According to r2SCAN, vacancy-mediated Co diffusion in cubic tantalum(IV) carbide (Fm-3m, cubic) (replacing carbon, with a carbon-site vacancy as its partner) has a net atomic charge of Co from Bader analysis, lowest-energy state of -1.39 e, a magnetic moment of Co in the lowest-energy state of 0.0 Bohr magnetons, a defect relaxation volume in the ground state of 6.0 Å^3 and a shortest Co-Ta distance in the lowest-energy state of 2.33 Å.
According to r2SCAN, an H atom (of a hydroxyl; nearest O at 0.976 and 2.18 Å; its O has Zn at 2.02 Å (which has 5 O), Zn at 2.08 Å (4 O), In at 2.41 Å (3 O)) at interstitial H (charge -1; as a hydroxyl; nearest metals Zn at 2.4 Å, Zn at 2.4 Å, In at 2.6 Å, Zn at 2.7 Å and Zn at 2.7 Å) in amorphous In-Ga-Zn-O (In:Ga:Zn = 1:3:6) (remark: such values missed their lab check, which had only other elements; a learned potential made the glass; metals trap two of the electrons, and in HSE06 such forms are almost never as stable as charge +1) has a quadrupolar coupling C_Q(²H) of 0.267 MHz and a quadrupolar asymmetry of 0.03.
At the scalar-relativistic r2SCAN level, an isolated Te⁰–Hf⁰ atom pair (lowest electronic state found, head-on collision, vs. center-of-mass energy) (remark: not checked against measurements) shows a distance of closest approach at 300 eV of 0.991 Å, a distance of closest approach at 1000 eV of 0.740 Å and a distance of closest approach at 3000 eV of 0.546 Å.
According to RPBE, O2 over Ru(0001) partly covered by a (2×2) O adlayer of one-quarter monolayer in hcp threefold hollows (0.99 intact molecules per nm²) (remark: not checked against measurements; at best metastable, as a reacted form is lower in r2SCAN+rVV10) has an adsorption energy E_ads (negative = exothermic) of -1.29 eV.
According to CCSD(T)-corrected RPA+rSE//r2SCAN+rVV10, H2S on the fully Si–H terminated Si(111) surface (0.87 intact molecules per nm²) (remark: not checked against measurements) has an adsorption energy E_ads (negative = exothermic) of -0.13 eV.
According to scalar-relativistic CCSD(T), an isolated B⁰–Kr⁰ atom pair (lowest electronic state found, head-on collision, vs. center-of-mass energy) (remark: not checked against measurements) has a distance of closest approach at 1 eV of 2.096 Å, a distance of closest approach at 3 eV of 1.710 Å, a distance of closest approach at 10 eV of 1.364 Å, a distance of closest approach at 30 eV of 1.096 Å, a distance of closest approach at 100 eV of 0.812 Å and a distance of closest approach at 300 eV of 0.565 Å.
According to ωB97M(2)//PBE0-D3(BJ), the gas-phase reaction MoO2(iPr-amd)2 + H2 → MoO2H(iPr-amd) + HiPr-amd (iPr-amd: N,N'-diisopropylacetamidinato) (remark: not checked against measurements) has a Δ‡H (one step, 298 K, from separated reactants) of 140.7 kJ/mol.
According to HSE06 on r2SCAN geometries, a Zn atom (neighbours O at 1.93, 1.94 and 2.00 Å; nearest metal Zn at 2.88 Å; 1.99 Å from the defect) at an O vacancy holding one H (charge 0; as H on metal; the missing O was bonded to 1 Ga and 3 Zn; nearest metals Ga at 1.7 Å, Zn at 2.0 Å, Zn at 2.0 Å, Zn at 2.2 Å and Zn at 3.1 Å) in gallium zinc oxide (amorphous, 1 Ga per 5 Zn) (remark: a learned potential made the glass; this form is never the stable one in HSE06) has a s-orbital spin population in the atom's PAW sphere of 0.025 electrons, a p-orbital spin population in the atom's PAW sphere of 0.039 electrons and a spin-up minus spin-down d occupation in the atom's PAW sphere of 0.014 electrons.
According to RPBE//rev-vdW-DF2, Al(C2H5)3* + TiI4* -> Al(C2H5)3I* + TiI3* on γ-TiAl(110) with Al termination (remark: this method puts whole depositions too far uphill; may include the slab's own magnetism; an adsorbed state has a lower form, perhaps behind a barrier) has a reaction energy at infinite separation of the adsorbed species of -1.20 eV.
According to ωB97M-V//ωB97X-D3(BJ), gaseous SnMe2(vinyl) (name: dimethyl(vinyl)tin) (remark: not checked against measurements) has an ionization energy without geometry relaxation of 7.14 eV, an adiabatic IP of 6.26 eV, an E(neutral) − E(anion) with both at the neutral equilibrium geometry of 1.02 eV, an electron affinity (adiabatic) of 1.70 eV and an anion vertical electron detachment energy (VEDE) of 2.18 eV.
According to B2GP-PLYP-D3(BJ)//ωB97X-D3(BJ), the gas-phase dissociative electron attachment e⁻ + RuMeF3 → RuF3⁻ + CH3 (remark: not checked against measurements; a ground state's spin is unsure) has a 0 K thermochemical threshold energy of -0.97 eV.
According to transition-state theory on optB88-vdW//r2SCAN+rVV10, diethylzinc adsorbed on bare Mo(110) slab (lateral cell area 1.12 nm², under 10 Pa of gas) (remark: not checked against measurements) has a log10 of the equilibrium fractional coverage by the intact molecule at 250 °C, ignoring reactions of 0.0.
According to PBEsol ΔSCF on r2SCAN+rVV10 geometries, a C atom (in C3H7Cl2HfO; bonded to 3 H and C; one of 2 alike) of the adsorbed product of the step O-HfCl3* + iPrOH → O-HfCl2(OiPr)* + HCl (earlier: HfCl4 binds at O-H and loses Cl as HCl) on α-cristobalite SiO2(101) with 4.9 single silanols per nm² (coverage 0.61 per nm²) (remark: not checked against measurements; the product may have lower forms) has a core-level C 1s binding-energy shift (relative to C bonded to 3 H and C in gaseous iPrOH) of -0.59 eV.
At the PBEsol with a finer k-mesh on r2SCAN+rVV10 geometries level, a short-circuited TiN(111)/Hf0.5Zr0.5O2(001)/TiN(111) capacitor with a polar Pca2_1 film and Ti-terminated electrodes (8 cation planes thick, ordered alloy, rock-salt TiN strained to fit the film, abrupt single-domain model, polarization counted from cubic fluorite, polarized from bottom to top, with one O vacancy between cation planes 7 and 8 from the bottom, on a site that is threefold in the bulk, one per 79 Å², neutral cell) (remark: not checked against measurements; the film became distorted at an interface) shows a defect formation energy of the vacancy (chemical potential from O2 at 0 K, no correction applied) of 5.54 eV.
At the ωB97M-V//ωB97X-D3(BJ) level, gaseous RhMeF2⁺ (cation of: difluoro(methyl)rhodium) shows a 2S+1 (ground state) of 4.
According to r2SCAN+rVV10, a shorted capacitor of wurtzite AlN (0001) between Ni(111) electrodes (8 cation planes thick, fcc Ni strained to fit the film, abrupt single-domain model) (remark: not checked against measurements) has an out-of-plane internal field E_int in the film (positive if parallel to the polarization) of 1.3 MV/cm.